* single Ru adatom on Ag-substituted Mo(110) (Ag in 1/4 of the top layer): r2SCAN+rVV10 (remark: the adatom is metastable, as it's lower once it enters or rearranges the surface; the added element's arrangement is assumed) distance to the nearest Mo atom (at its lowest site) 2.39 Å, height above the clean surface's outermost atom (at its lowest site) 1.28 Å, Bader charge (at its lowest site) -0.56 e, magnitude of its Hirshfeld spin moment (at its lowest site) 0.00 μB